r²SCAN run on V3RuRh6 [P21/m] finished: V 3d PDOS at E_F (states/eV/V atom) = 0.93, Ru 4d PDOS at E_F (states/eV/Ru atom) = 0.74, Rh 4d PDOS at E_F (states/eV/Rh atom) = 0.50